First-principles data

| compound | system | method | remark | result |
|---|---|---|---|---|
| the reaction CH2OH* → HCHO* + H* on Co/Si-terminated CoSi2(110) | - | harmonic transition-state theory on optB88-vdW//rev-vdW-DF2 | the same calculation in rev-vdW-DF2 missed its lab check on barriers | decadic logarithm of the forward rate coefficient in s⁻¹ at 200 °C 10.5; decadic logarithm of the forward rate coefficient in s⁻¹ at 300 °C 11.0; decadic logarithm of the forward rate coefficient in s⁻¹ at 400 °C 11.3; log10 of the site-normalized backward rate constant in s⁻¹ at unit coverages, 300 °C 3.6 |
| the reaction chain-C6* → CCCCC* + C* on Al/Ni-terminated NiAl(110) | chain-C6: a chain of bare carbon atoms | harmonic transition-state theory on RPBE//rev-vdW-DF2 | - | decadic logarithm of the forward rate coefficient in s⁻¹ at 200 °C -5.0; decadic logarithm of the forward rate coefficient in s⁻¹ at 300 °C -2.1; decadic logarithm of the forward rate coefficient in s⁻¹ at 400 °C 0.0; log10 of the site-normalized backward rate constant in s⁻¹ at unit coverages, 300 °C 1.1 |
| reaction Rh(C2H4)2(acac)* → Rh(CH3C(O)CHC(CH2)O)(C2H4)2* + H* on Rh(111) precovered with 23.5 B per nm² | 1.57 nm² cell, acac: acetylacetonate | harmonic transition-state theory on RPBE//rev-vdW-DF2 | an adsorbed state may be short-lived; the layer has a lower arrangement that the search missed; the search may have missed a lower arrangement of the layer; the reactant is unbound in this method, so this means little | decadic logarithm of the forward rate coefficient in s⁻¹ at 200 °C 1.8; decadic logarithm of the forward rate coefficient in s⁻¹ at 300 °C 3.6; decadic logarithm of the forward rate coefficient in s⁻¹ at 400 °C 4.9 |
| MoO(OH)Cl2* dissociation to MoO2Cl2* + H* at the (111) surface of molybdenum | - | harmonic transition-state theory on RPBE//rev-vdW-DF2 | - | decadic logarithm of the forward rate coefficient in s⁻¹ at 200 °C 4.5; decadic logarithm of the forward rate coefficient in s⁻¹ at 300 °C 6.0; decadic logarithm of the forward rate coefficient in s⁻¹ at 400 °C 7.0; log10 of the site-normalized backward rate constant in s⁻¹ at unit coverages, 300 °C 0.4 |
| the reaction CH2CHCH* + O* → CH2CHC* + OH* on Ru(0001) | - | harmonic transition-state theory on r2SCAN+rVV10//rev-vdW-DF2 | the same calculation in rev-vdW-DF2 missed its lab check on barriers | log10 of the forward rate constant in s⁻¹ at 200 °C, per site at unit coverages -2.1; log10 of the forward rate constant in s⁻¹ at 300 °C, per site at unit coverages 0.6; log10 of the forward rate constant in s⁻¹ at 400 °C, per site at unit coverages 2.5; log10 of the site-normalized backward rate constant in s⁻¹ at unit coverages, 300 °C 3.9 |
| RuCl2(CO)* dissociation to RuCl(CO)* + Cl* over the Ru/Si-terminated CsCl-type RuSi(110) slab | - | harmonic transition-state theory on optB88-vdW//rev-vdW-DF2 | the same calculation in rev-vdW-DF2 missed its lab check on barriers; the saddle has no imaginary mode on a rigid slab | decadic logarithm of the forward rate coefficient in s⁻¹ at 200 °C 11.2; decadic logarithm of the forward rate coefficient in s⁻¹ at 300 °C 11.5; decadic logarithm of the forward rate coefficient in s⁻¹ at 400 °C 11.7; log10 of the site-normalized backward rate constant in s⁻¹ at unit coverages, 300 °C 11.6 |
| the reaction Si(CH3)2(OC(CF3)(CHC(CF3)(O)))* → hfac* + Si(CH3)2* on Ir(111) | hfac: hexafluoroacetylacetonate | harmonic transition-state theory on rev-vdW-DF2 | this method missed its lab check on barriers | decadic logarithm of the forward rate coefficient in s⁻¹ at 200 °C 6.9; decadic logarithm of the forward rate coefficient in s⁻¹ at 300 °C 8.1; decadic logarithm of the forward rate coefficient in s⁻¹ at 400 °C 9.0; log10 of the site-normalized backward rate constant in s⁻¹ at unit coverages, 300 °C 9.7 |
| MoONCl(a) + H(a) → MoON(a) + HCl(a) step on a β-Mo2N(001) slab with both Mo and N in the terminating layer | - | harmonic transition-state theory on r2SCAN+rVV10//rev-vdW-DF2 | the same calculation in rev-vdW-DF2 missed its lab check on barriers; only an estimate, as no saddle converged | log10 of the forward rate constant in s⁻¹ at 200 °C, per site at unit coverages -15.4; log10 of the forward rate constant in s⁻¹ at 300 °C, per site at unit coverages -10.4; log10 of the forward rate constant in s⁻¹ at 400 °C, per site at unit coverages -6.9; log10 of the site-normalized backward rate constant in s⁻¹ at unit coverages, 300 °C 10.4 |
| reaction Si2H6* + Cl* → SiH3SiH2* + HCl* on Sc/Si-terminated ScSi(010) (axes c < a < b) | - | harmonic transition-state theory on RPBE//rev-vdW-DF2 | the program warned about an electronic state; a reactant or product has no intact minimum | log10 of the forward rate constant in s⁻¹ at 200 °C, per site at unit coverages -15.4; log10 of the forward rate constant in s⁻¹ at 300 °C, per site at unit coverages -10.3; log10 of the forward rate constant in s⁻¹ at 400 °C, per site at unit coverages -6.8 |
| the reaction Al(C2H5)3* → Al(C2H5)2* + C2H5* on Al-terminated RuAl(100) precovered with 15.8 O per nm² | 1.07 nm² cell | harmonic transition-state theory on RPBE//rev-vdW-DF2 | the surface itself rearranges; an adsorbed state may be short-lived; it may split as it lands; may include a further rebuilding of the surface; may be too fast, as any rise to the separated fragments isn't counted | decadic logarithm of the forward rate coefficient in s⁻¹ at 200 °C 11.8; decadic logarithm of the forward rate coefficient in s⁻¹ at 300 °C 11.9; decadic logarithm of the forward rate coefficient in s⁻¹ at 400 °C 12.0 |
| surface step W(CH3)* + O* → W(CH2)* + OH* on the (110) face of tungsten | - | harmonic transition-state theory on optB88-vdW//rev-vdW-DF2 | the same calculation in rev-vdW-DF2 missed its lab check on barriers | log10 of the forward rate constant in s⁻¹ at 200 °C, per site at unit coverages -2.6; log10 of the forward rate constant in s⁻¹ at 300 °C, per site at unit coverages -0.2; log10 of the forward rate constant in s⁻¹ at 400 °C, per site at unit coverages 1.5; log10 of the site-normalized backward rate constant in s⁻¹ at unit coverages, 300 °C 10.0 |
| reaction Sc(Me-amd)2* + H* → Sc(Me-amd)* + HMe-amd* on Al/Sc-terminated Al3Sc(111) | HMe-amd: N,N'-dimethylacetamidine, Me-amd: N,N'-dimethylacetamidinate | harmonic transition-state theory on r2SCAN+rVV10//rev-vdW-DF2 | the same calculation in rev-vdW-DF2 missed its lab check on barriers | log10 of the forward rate constant in s⁻¹ at 200 °C, per site at unit coverages -11.3; log10 of the forward rate constant in s⁻¹ at 300 °C, per site at unit coverages -7.1; log10 of the forward rate constant in s⁻¹ at 400 °C, per site at unit coverages -4.2; log10 of the site-normalized backward rate constant in s⁻¹ at unit coverages, 300 °C 5.1 |
| reaction H2* + Cl* → HCl* + H* on Si-terminated NiSi2(111) | - | harmonic transition-state theory on RPBE//rev-vdW-DF2 | - | log10 of the forward rate constant in s⁻¹ at 200 °C, per site at unit coverages -3.9; log10 of the forward rate constant in s⁻¹ at 300 °C, per site at unit coverages -1.6; log10 of the forward rate constant in s⁻¹ at 400 °C, per site at unit coverages 0.0; log10 of the site-normalized backward rate constant in s⁻¹ at unit coverages, 300 °C 7.5 |
| dissociation of adsorbed SiCl2CH3 into adsorbed CH3 and SiCl2 on the Si-terminated C54 TiSi2(111) surface | - | harmonic transition-state theory on rev-vdW-DF2 | this method missed its lab check on barriers | decadic logarithm of the forward rate coefficient in s⁻¹ at 200 °C 3.6; decadic logarithm of the forward rate coefficient in s⁻¹ at 300 °C 5.1; decadic logarithm of the forward rate coefficient in s⁻¹ at 400 °C 6.2; log10 of the site-normalized backward rate constant in s⁻¹ at unit coverages, 300 °C 7.8 |
| SiH2OH_ads → SiHOH_ads + H_ads on silicon-terminated Mo3Si(110) | - | harmonic transition-state theory on rev-vdW-DF2 | this method missed its lab check on barriers | decadic logarithm of the forward rate coefficient in s⁻¹ at 200 °C 11.9; decadic logarithm of the forward rate coefficient in s⁻¹ at 300 °C 12.2; decadic logarithm of the forward rate coefficient in s⁻¹ at 400 °C 12.3 |
| reaction (Cp)* → CHCHCHCHCH* on Si-terminated hexagonal MoSi2(10-11) | - | harmonic transition-state theory on RPBE//rev-vdW-DF2 | - | decadic logarithm of the forward rate coefficient in s⁻¹ at 200 °C -2.0; decadic logarithm of the forward rate coefficient in s⁻¹ at 300 °C 0.4; decadic logarithm of the forward rate coefficient in s⁻¹ at 400 °C 2.1; log10 kr (s⁻¹) for the reverse reaction at 300 °C -1.3 |